First-principles data

When Ba2SiMnS6 in P-3m1 is calculated with DFT-PBEsol, the formation energy is -1.24 eV atom⁻¹.
We ran LAK on KLaZr2O6 in I-42m, No. 121 (-3.6% (001) biaxial strain) and found that its calculated minimum direct energy gap is 4.622 eV.
We ran DFT-PBE on SrPbTi2O6 in P4mm (at 7.5 GPa) and found that its cell parameter a is 5.509 Å, its c is 3.941 Å, its D_calc is 6.755 g/cc, its mean nearest-neighbour (NN) spacing is 2.054 Å, its minimum first-shell distance around Ti is 1.856 Å and its distance from Ti to its farthest first-shell neighbor is 1.953 Å.
We ran DFT (r2SCAN) on TaNbSe5 in Cmcm (at 2 GPa) and found that its calculated bandgap energy is 0.00 eV.
We ran MACE-MPA-0 (machine-learned potential) on YScIn2N4 in P2/m and found that its formation energy is -0.76 eV atom⁻¹.
When GaAl3P2As2 in Pm (+0.8% uniaxial strain along [001]) is calculated with DFT-PBEsol, the lowest zone-centre optic mode frequency (negative when imaginary) is 71.69 cm^-1.
We ran SevenNet-0+D3(BJ) (machine-learned potential) on SbTaF8 in P2/m, No. 10 and found that its formation energy is -2.70 eV atom⁻¹.
When H2TeO3 in P1, No. 1 (P = 5 GPa) is calculated with PBEsol+D3, the harmonic average of the effective mass of holes over crystal directions is 1.853 mₑ.
When LiBS2 in R3m, No. 160 (P = 6 GPa) is calculated with DFT-PBE, the harmonic average of the effective mass of holes over crystal directions is 0.796 mₑ.
We ran Stillinger-Weber (force field) on Hg5STe4 in R3m, No. 160 (remark: without LO-TO splitting) and found that its highest phonon wavenumber at q = 0 (without LO–TO splitting) is 312 cm^-1.
In experiments on Te (P3121), the Young's modulus is 41 GPa. In experiments on Te (hexagonal, P3121), the Poisson's ratio is 0.33. In experiments on Te (trigonal, P3121), the shear modulus is 16 GPa. We ran MACE-MPA-0 (machine-learned potential) on Te in Pmma, No. 51 (remark: doubtful) and found that its arithmetic mean of the Voigt and Reuss shear moduli is 10.09 GPa, its Young's modulus (Voigt–Reuss–Hill average) is 28.02 GPa, its c11 is 74.00 GPa, its c12 is 25.85 GPa, its c44 is 5.12 GPa and its ν (Hill average) is 0.389.
When InN (P63mc) is measured, the bulk modulus is 144 GPa (wurtzite, X-ray diffraction). When wurtzite InN in P63mc is calculated with DFT-PBEsol, the bulk modulus B0 is 135 GPa.